DFT results

Q: What does r2SCAN give for substitutional N on the As site at the B-core 30° Shockley partial in cubic AsB (F-43m, no. 216) (Burgers vector 1/6⟨112⟩, line along ⟨110⟩, glide plane (111), core structure: glide set, with its core atoms paired along the line, one defect per 13.5 Å of line)?
A: The distance between N and its closest neighboring atom at the core, charge 0 is 1.65 Å, the net atomic charge of N at the dislocation core from Löwdin population analysis, charge state 0 is -0.29 e, the distance from the dislocation core center to the most stable site, q = 0 is 5.2 Å and the ΔV/V (Voronoi) of its most favorable site in the clean core (q = 0) is -3.6 %.

Q: What does r2SCAN give for substitutional N on the Si site at a perfect screw dislocation in cubic CSi (F-43m, no. 216) (Burgers vector 1/2⟨110⟩, line along ⟨110⟩, core structure: glide set, reconstructed with a double period, one defect per 12.3 Å of line)?
A: The distance between N and its closest neighboring atom at the core, charge +1 is 1.33 Å, the net atomic charge of N at the dislocation core from Löwdin population analysis, charge state +1 is -0.22 e, the distance from the dislocation core center to the most stable site, q = +1 is 0.9 Å and the ΔV/V (Voronoi) of its most favorable site in the clean core (q = +1) is 17.9 %.

Q: What does r2SCAN give for Lomer edge dislocation with an N interstitial in cubic Ge (Fd-3m, no. 227) (Burgers vector 1/2⟨110⟩, line along ⟨110⟩, glide plane (001), core structure: 5/7 ring, one defect per 16.1 Å of line) (remark: the crystal between the cell's cores is strongly sheared)?
A: The distance between N and its closest neighboring atom at the core, charge +1 is 1.84 Å, the net atomic charge of N at the dislocation core from Löwdin population analysis, charge state +1 is -0.82 e, the distance from the dislocation core center to the most stable site, q = +1 is 6.7 Å and the ΔV/V (Voronoi) of its most favorable site in the clean core (q = +1) is -1.4 %.